indium aluminum nitride (InAlN2) [Pmc21] by DFT-r2SCAN → net magnetization 0.00 μ_B/atom
intermetallic Mg2Hg [Pmma] by DFT-r2SCAN → net magnetization 0.00 μ_B/atom
Mg2PdIn2 [P4/mmm] by r²SCAN+rVV10 → net magnetization 0.00 μ_B/atom
palladium silver antimonide (PdAgSb) [F-43m] by r²SCAN+rVV10 → net magnetization 0.00 μ_B/atom
Ti2TaCuCd [I4mm] by DFT-r2SCAN → net magnetization 0.00 μ_B/atom
Li3NbO4 (trilithium niobate) [Pmmn] by DFT-HSE06 → net magnetization 0.00 μ_B/atom
Sn3SeS2 [P31] by DFT-r2SCAN → net magnetization 0.00 μ_B/atom
Sr3B2Se6 [Pnnm] by r²SCAN+rVV10 → net magnetization 0.00 μ_B/atom